Computed values

HSE run on model 2 of the SiO₂/Si(001) interface, O atom (bonded to 2 Si at 1.61 to 1.65 Å with an angle of 137°; 2.3 Å from the defect's centre; 0.3 Å into the amorphous SiO2 from the interface) at an O vacancy with added H (charge -1; 1.1 Å into the Si from the interface) in a stack (remark: one small model of the interface; the passivant doesn't stay bonded at the defect) finished: q_O (IAO, ground state) = -0.90 e